DFT results

Calculations on trigonal HfN6TaV4 [P3m1] ((10-10) plane strained biaxially by -2.4%) with revPBE yield a calculated energy gap of 0.00 eV. With DFT (PBEsol), we obtain for trigonal CdO3SnZn [P3m1] a V/N of 15.1 Å³/atom. With PET-MAD-S 1.6 (machine-learned potential), we obtain for trigonal Bi2InN3 [P-3m1] a frequency of the lowest Γ-point optical mode (negative values denote imaginary frequencies) of -112.6 cm-1. With MACE-MPA-0 (machine-learned potential), we obtain for hexagonal CHfTaW [P-6m2] (remark: without LO-TO splitting) an ω_max(Γ) of 474 cm-1.